Simulation summary

M06-HF run on Ba2ZnO3 (Immm) finished: computed minimum vertical band gap = 8.215 eV